First-principles data

* PdTiO4(100) slab (I-4m2): r2SCAN E_surf 0.90 J/m2